Q: What does r2SCAN meta-GGA give for Mg9Sc2Sr [R-3m]?
A: The average Bader volume of Sr is 23.1 Å³, the average Bader volume of Sc is 19.7 Å³ and the average Bader volume of Mg is 20.2 Å³.

Q: What does r2SCAN meta-GGA give for Au6CaMg2 [Immm]?
A: The average Bader volume of Ca is 13.2 Å³, the average Bader volume of Mg is 6.3 Å³ and the average Bader volume of Au is 25.7 Å³.

Task: estimate the r2SCAN meta-GGA result for Mg4Pd3Sn8 [P-4m2].
Answer: average Bader volume of Mg 7.0 Å³, average Bader volume of Pd 23.9 Å³ and average Bader volume of Sn 30.3 Å³

Q: What does r2SCAN meta-GGA give for Co3YZr2 [P4/mmm]?
A: The average Bader volume of Y is 15.6 Å³, the average Bader volume of Zr is 14.4 Å³ and the average Bader volume of Co is 20.0 Å³.

Task: estimate the r2SCAN meta-GGA result for Ga7GeNi2Y2 [I4mm].
Answer: average Bader volume of Y 15.4 Å³, average Bader volume of Ni 15.1 Å³, average Bader volume of Ga 17.6 Å³ and average Bader volume of Ge 23.1 Å³

Q: What does r2SCAN meta-GGA give for FePd3Cu2 [Cmmm]?
A: The average Bader volume of Fe is 10.3 Å³, the average Bader volume of Pd is 16.0 Å³ and the average Bader volume of Cu is 11.1 Å³.

Task: estimate the r2SCAN meta-GGA result for Ga2Pt2Ti [Pmmn].
Answer: average Bader volume of Ti 9.9 Å³, average Bader volume of Pt 22.8 Å³ and average Bader volume of Ga 14.0 Å³

Task: estimate the r2SCAN meta-GGA result for Ag2Mo2O7 [P-1].
Answer: average Bader volume of Ag 18.4 Å³, average Bader volume of Mo 9.2 Å³ and average Bader volume of O 13.3 Å³

Task: estimate the r2SCAN+U+rVV10 result for Cd2Cl9CuRb3 [C2/m].
Answer: average Bader volume of Rb 28.0 Å³, average Bader volume of Cu 10.6 Å³, average Bader volume of Cd 15.3 Å³ and average Bader volume of Cl 29.7 Å³

Q: What does r2SCAN meta-GGA give for PtSc3Si2Zn3 [P-62m]?
A: The average Bader volume of Sc is 11.3 Å³, the average Bader volume of Pt is 24.9 Å³, the average Bader volume of Zn is 14.8 Å³ and the average Bader volume of Si is 24.1 Å³.

Q: What does r2SCAN meta-GGA give for GaIrTi2 [F-43m]?
A: The average Bader volume of Ti is 10.6 Å³, the average Bader volume of Ir is 24.2 Å³ and the average Bader volume of Ga is 14.3 Å³.

Q: What does r2SCAN meta-GGA give for Ni2Ge3S3 [R-3]?
A: The average Bader volume of Ni is 11.9 Å³, the average Bader volume of Ge is 16.7 Å³ and the average Bader volume of S is 20.6 Å³.